First-principles data

| Compound | Symmetry | Theory | ΔHf [eV atom⁻¹] |
|---|---|---|---|
| Zn₅OSe₄ | No. 119 | r2SCAN meta-GGA | -0.91 |